Calculated properties

At the LDA level, NbO2 (Pa-3) shows a near-Fermi-level density of states (DOS, window half-width ≈ 0.4 eV) of 0.843 states/eV per atom.
At the LDA level, NbMnSr2O6 (Fm-3m) shows a near-Fermi-level density of states (DOS, window half-width ≈ 0.2 eV) of 0.300 states/eV per atom, a spin polarization near the Fermi level of 16.03 % and a maximum local spin moment of 2.901 Bohr magnetons.
According to SevenNet-l3i5 (machine-learned potential), GaCuSi2O6 (R3) (-2% biaxial strain parallel to (0001)) has a strain-induced change in total energy of 10.91 meV atom⁻¹ and a direction-averaged in-plane stress σ_ip (positive for tension) of -9.761 GPa.
According to HSE06, ZrCdN2 (I41/amd) (ε_[001] = +0.5%, uniaxial) has a V/N of 12.9 Å3/atom.
According to optPBE-vdW, In5Co4Mn (P4/mmm) has a near-Fermi-level density of states (DOS, window half-width ≈ 0.2 eV) of 0.614 states/eV per atom, a spin polarization near the Fermi level of -2.17 % and a maximum local spin moment of 2.992 Bohr magnetons.
According to HSE06, FeBa2H6 (Fm-3m) has a strong-absorption onset (α = 10 μm⁻¹) of 5.107 eV, a R at 589 nm of 11.46 %, an index of refraction at 589 nm of 2.024, an Im(ñ) at 589 nm of 0.000, an index of refraction at 193 nm of 2.496 and an Im(ñ) at 193 nm of 0.951.
At the vdW-DF2 level, ZnAg2La4Mg (R-3m) shows a near-Fermi-level density of states (DOS, window half-width ≈ 0.2 eV) of 1.322 states/eV per atom.
At the PET-MAD-S 1.6 (machine-learned potential) level, SiGe (P-6m2) (+1.5% biaxial strain parallel to (10-10)) shows a minimum optical phonon frequency ω_min at the Γ point (imaginary modes negative) of 66.18 1/cm.
At the r2SCAN level, Hf3GeO8 (Cmmm) (remark: doubtful) shows a direction-averaged hole mass m_h (harmonic mean) of 0.865 m₀.
According to HSE06, Sn2HfLa2 (Immm) has a V/N of 30.1 Å3/atom.
According to r2SCAN, La2MgO4 (Cmce) has a direction-averaged hole mass m_h (harmonic mean) of 1.839 m₀.
At the G0W0+BSE level, GaTlF6 (R-3) (at the lattice parameters of InGaF6) shows a lowest direct exciton binding energy of 0.969 eV, an optical gap (lowest bright exciton) of 5.322 eV and a n at 589 nm including e–h interaction of 1.642.
According to PBEsol, Cu2Rh5 (Immm) (ε = +2.4% along [001], all other strain components zero) has a strain-induced change in total energy of 9.063 meV atom⁻¹ and a tension-positive uniaxial stress of 8.936 GPa.
At the OFR2 level, Cu6Ni6Ag2Co (Fmm2) (external pressure of 6 GPa) shows a near-Fermi-level density of states (DOS, window half-width ≈ 0.4 eV) of 0.853 states/eV per atom, a spin polarization near the Fermi level of -52.17 % and a maximum local spin moment of 1.749 Bohr magnetons.
According to HSE06, ZnCd3S4 (R-3m) has a strong-absorption onset (α = 10 μm⁻¹) of 3.383 eV, a R at 589 nm of 24.00 %, an index of refraction at 589 nm of 2.921, an Im(ñ) at 589 nm of 0.008, an index of refraction at 193 nm of 1.663 and an Im(ñ) at 193 nm of 2.158.
At the PBEsol level, Zn3BN3 (P4/mmm) (remark: without LO-TO splitting) shows a highest-frequency Γ mode without LO–TO splitting of 1716 1/cm.
According to PBEsol, V2NbSi (Ama2) (-0.5% biaxial strain parallel to (100)) has a V/N of 13.8 Å3/atom.
At the MS1 level, C7H4BrNSe (P21) (remark: doubtful: it includes the strain energy of another functional's geometry) shows a formation energy per atom of 0.08 eV per atom.
At the r2SCAN level, SrCaMg4O6 (C2/m) shows a computed E_g (direct) of 4.083 eV.
At the r2SCAN level, UCs2I6 (Fm-3m) shows a formation energy per atom of -1.63 eV per atom.
According to r2SCAN, NiSr2O2Cl2 (I4/mmm) (ferromagnetic (110) sheets with alternating magnetization) (remark: doubtful: it includes the strain energy of another functional's geometry) has a total energy minus that of the run with ferromagnetic starting moments of 64.51 meV per Ni atom.
According to HSE06, Ag6SrF8 (R-3) has a computed E_g (direct) of 2.548 eV.
At the r2SCAN level, Ru11Si5 (Pm-3m) (on the lattice of Fe11Si5) shows a near-Fermi-level density of states (DOS, window half-width ≈ 0.4 eV) of 0.678 states/eV per atom, a G_H of 115.2 GPa, an aggregate Young's modulus Y (VRH) of 327.1 GPa, a single-crystal elastic constant C11 of 711.1 GPa, a single-crystal elastic constant C12 of 661.2 GPa and a single-crystal elastic constant C44 of 275.8 GPa.
At the BEEF-vdW level, MnNi2 (Immm) (remark: not the ground state; doubtful: it relaxed to a cell whose proportions differ from the given one's by over 8%) shows a magnetic moment of 1.43 μB/atom.